DFT-PBEsol gives spinel CoCr2O4 a largest atomic spin magnetic moment of 2.735 μB.